Computed values

HSE06 with 15% exact exchange gives NiFeO(PO4) in C2/c (share: 15) an energy gap E_g from HSE06 with a mixing parameter of 15% of 1.98 eV.
HSE06 with 15% exact exchange gives CuN2Re in No. 194 (share: 15) an energy gap E_g from HSE06 with a mixing parameter of 15% of 0.99 eV.